compound; symmetry; case; functional; remark; highest Γ-point phonon frequency [cm^-1]
orthorhombic Ti3Mo; Immm; -; EAM (force field); without LO-TO splitting; 310
tetragonal ZrTiAg; I4mm; +1% uniaxial strain parallel to [100]; PBEsol; without LO-TO splitting; 249
tetragonal Y2PdAg; P4/mmm; -; PET-OMAD-S (machine-learned potential); without LO-TO splitting; 171
Rb2TiCl6; R-3; on the lattice of Rb2ZrCl6; PBEsol; without LO-TO splitting; 325